Computed values

Y2SiO4Se [Pbcm, orthorhombic] was studied in r²SCAN shifted to the HSE06 gap, where its refractive index at 589 nm (along a) equals 2.25, its refractive index at 589 nm (along b) equals 2.24 and its refractive index at 589 nm (along c) equals 2.21. TlGeF5 [C2/c, monoclinic] was studied in r²SCAN shifted to the HSE06 gap, where its refractive index at 589 nm (perpendicular to the bc plane) equals 1.62, its refractive index at 589 nm (along b) equals 1.62 and its refractive index at 589 nm (along c) equals 1.65.